Simulation summary

Compound, System, Method, Remark, ΔBE(Ga 2p3/2) vs. the substrate peak [eV]
bare GaN (10-10) substrate, "surface Ga atom (bonded to 3 N, and to Cl of the adsorbate; 0.2 Å below the adsorbate-free surface's top heavy atom; one of 2 alike) beside reacted SiCl4 (split into Cl3Si (on Ga and N) and Cl (on Ga)), coverage 1.01 per nm²", HSE06 ΔSCF on r2SCAN+rVV10 geometries, "its lab check passed, but had no case like this; other products may be lower", 0.46